Simulation summary

As measured, AlSb (phase not stated) has a bulk modulus of 59.3 GPa (298 K, cubic, from single-crystal elastic constants). Within GGA-PBEsol, wurtzite aluminum antimonide is found to have an incompressibility of 54 GPa.